First-principles data

DD-RSH-CAM with spin-orbit coupling run on BeTe (space group #186) finished: calculated excess of the least direct gap over the band gap by DD-RSH-CAM = 0.82 eV
DD-RSH-CAM with spin-orbit coupling run on SrGa2AsH2 (space group #8) finished: calculated excess of the least direct gap over the band gap by DD-RSH-CAM = 0.00 eV
DD-RSH-CAM with spin-orbit coupling run on LiAs3O4Cl2 (space group #1) finished: calculated excess of the least direct gap over the band gap by DD-RSH-CAM = 0.00 eV
DD-RSH-CAM with spin-orbit coupling run on InSI (space group #59) finished: calculated excess of the least direct gap over the band gap by DD-RSH-CAM = 0.08 eV
DD-RSH-CAM with spin-orbit coupling run on NaAsS2 (space group #6) finished: calculated excess of the least direct gap over the band gap by DD-RSH-CAM = 0.00 eV
DD-RSH-CAM with spin-orbit coupling run on zinc-blende ZnS (space group F-43m) finished: calculated excess of the least direct gap over the band gap by DD-RSH-CAM = 0.00 eV
DD-RSH-CAM with spin-orbit coupling run on matlockite (PbClF) finished: calculated excess of the least direct gap over the band gap by DD-RSH-CAM = 0.13 eV
DD-RSH-CAM with spin-orbit coupling run on rhombohedral BaTiO3 (space group R3m) finished: calculated excess of the least direct gap over the band gap by DD-RSH-CAM = 0.32 eV
DD-RSH-CAM with spin-orbit coupling run on Cu2ZrCl6 (space group P-3) finished: calculated excess of the least direct gap over the band gap by DD-RSH-CAM = 0.21 eV
DD-RSH-CAM with spin-orbit coupling run on Cd2P2Se6 (space group #148) finished: calculated excess of the least direct gap over the band gap by DD-RSH-CAM = 0.21 eV
DD-RSH-CAM with spin-orbit coupling run on BaCd2P2 (space group #164) finished: calculated excess of the least direct gap over the band gap by DD-RSH-CAM = 0.00 eV
DD-RSH-CAM with spin-orbit coupling run on Cs2CaGeCl6 (space group #225) finished: calculated excess of the least direct gap over the band gap by DD-RSH-CAM = 0.00 eV
DD-RSH-CAM with spin-orbit coupling run on AlSbSe3 (space group #36) finished: calculated excess of the least direct gap over the band gap by DD-RSH-CAM = 0.18 eV
DD-RSH-CAM run on rutile (TiO2) finished: calculated excess of the least direct gap over the band gap by DD-RSH-CAM = 0.00 eV
DD-RSH-CAM with spin-orbit coupling run on InAlSe3 (space group #36) finished: calculated excess of the least direct gap over the band gap by DD-RSH-CAM = 0.11 eV
DD-RSH-CAM with spin-orbit coupling run on NaAgI2 (space group #31) finished: calculated excess of the least direct gap over the band gap by DD-RSH-CAM = 0.00 eV
DD-RSH-CAM with spin-orbit coupling run on Rb2H2TeSe (space group #26) finished: calculated excess of the least direct gap over the band gap by DD-RSH-CAM = 0.00 eV
DD-RSH-CAM with spin-orbit coupling run on SbAsO4 (space group #11) finished: calculated excess of the least direct gap over the band gap by DD-RSH-CAM = 0.28 eV
DD-RSH-CAM with spin-orbit coupling run on TlInCl2 (space group #225) finished: calculated excess of the least direct gap over the band gap by DD-RSH-CAM = 0.04 eV
DD-RSH-CAM with spin-orbit coupling run on RbGeBr3 (space group #160) finished: calculated excess of the least direct gap over the band gap by DD-RSH-CAM = 0.00 eV
DD-RSH-CAM with spin-orbit coupling run on Fr2NaInI6 (space group #225) finished: calculated excess of the least direct gap over the band gap by DD-RSH-CAM = 0.00 eV
DD-RSH-CAM run on Na2Si2O5 (space group Ccc2) finished: calculated excess of the least direct gap over the band gap by DD-RSH-CAM = 0.12 eV
DD-RSH-CAM with spin-orbit coupling run on Li2AgBiSe3 (space group #9) finished: calculated excess of the least direct gap over the band gap by DD-RSH-CAM = 0.24 eV
DD-RSH-CAM with spin-orbit coupling run on InGaBr2 (space group #51) finished: calculated excess of the least direct gap over the band gap by DD-RSH-CAM = 0.33 eV